Simulation summary

With r2SCAN on r2SCAN+rVV10 geometries, we obtain for an I atom (bonded to Ti) of intact adsorbed TiI4 on clean Si(100)-p(2×2) surface with asymmetric dimers (surface coverage 0.85 nm⁻²) (remark: at best metastable, as a reacted form is lower; a charge-transfer final state, so the main line may lie higher) a Bader charge of I with the core hole (hole charge included) of 0.09 e and a ΔN_Bader of the adsorbate (core-hole state minus ground state, overestimates charge transfer) of 0.44.